DFT results

MACE-MPA-0 (machine-learned potential) run on VPtO4 in I41md, #109 (remark: not the ground state) finished: shear modulus (VRH average) = 78.52 GPa, VRH-averaged elastic modulus E = 210.4 GPa, ν_VRH = 0.340, longitudinal wave speed c_L in a polycrystal = 6.391 km s⁻¹, polycrystalline transverse sound velocity = 3.149 km s⁻¹, Debye temperature from elastic wave velocities = 475.7 K
SevenNet-0 (machine-learned potential) run on Rb2TiF4Cl2 in C2/m finished: shear modulus (VRH average) = 6.37 GPa, VRH-averaged elastic modulus E = 16.79 GPa, ν_VRH = 0.318, longitudinal wave speed c_L in a polycrystal = 2.814 km s⁻¹, polycrystalline transverse sound velocity = 1.453 km s⁻¹, Debye temperature from elastic wave velocities = 171.9 K
LDA run on barium hexafluoroplatinate (BaPtF6) in R-3m, #166 finished: shear modulus (VRH average) = 30.71 GPa, VRH-averaged elastic modulus E = 82.76 GPa, stiffness matrix element C11 = 141.9 GPa, stiffness matrix element C12 = 64.43 GPa, stiffness matrix element C13 = 57.87 GPa
HSE06 run on Cs2Rb2TlBr5 in C2 finished: shear modulus (VRH average) = 5.78 GPa, VRH-averaged elastic modulus E = 14.85 GPa, highest Γ-point phonon frequency of the simulation cell = 87.56 1/cm, excess enthalpy over a mechanical mixture of I4 Cs4TlBr5 and I4 Rb4TlBr5 = 4.421 meV per atom, ν_VRH = 0.285, longitudinal wave speed c_L in a polycrystal = 2.228 km s⁻¹
PET-OMat-S (machine-learned potential) run on HgLaScCd in F-43m, #216 finished: shear modulus (VRH average) = 12.05 GPa, VRH-averaged elastic modulus E = 33.63 GPa, stiffness matrix element C11 = 63.72 GPa, stiffness matrix element C12 = 48.35 GPa, stiffness matrix element C44 = 16.30 GPa, ν_VRH = 0.395
PBEsol run on In6NP4As in R3, #146 finished: shear modulus (VRH average) = 30.99 GPa, VRH-averaged elastic modulus E = 81.01 GPa, stiffness matrix element C11 = 114.3 GPa, stiffness matrix element C12 = 53.31 GPa, stiffness matrix element C13 = 40.30 GPa, stiffness matrix element C33 = 133.2 GPa
PET-MAD-S 1.6 (machine-learned potential) run on Ti2VC2Si in P3m1 finished: shear modulus (VRH average) = 126.8 GPa, VRH-averaged elastic modulus E = 309.1 GPa, stiffness matrix element C11 = 321.1 GPa, stiffness matrix element C12 = 98.49 GPa, stiffness matrix element C13 = 118.5 GPa, stiffness matrix element C33 = 333.8 GPa
PBEsol run on KSbO2 in C2/c finished: shear modulus (VRH average) = 16.52 GPa, VRH-averaged elastic modulus E = 41.78 GPa, ν_VRH = 0.264, longitudinal wave speed c_L in a polycrystal = 3.458 km s⁻¹, polycrystalline transverse sound velocity = 1.957 km s⁻¹